| Crystal | Space group | Case | Functional | Remark | Surface energy [J/m2] |
|---|---|---|---|---|---|
| AlSb | F-43m | (110) surface, 4.4 Å film | DFT (PBEsol) | doubtful: it includes the strain energy of another functional's geometry | 0.54 |
| Fe1 Mn1 Ni1 Pd1(110) | P4mm | 5.7-Å-thick slab | PW91 | doubtful: it includes the strain energy of another functional's geometry | 1.80 |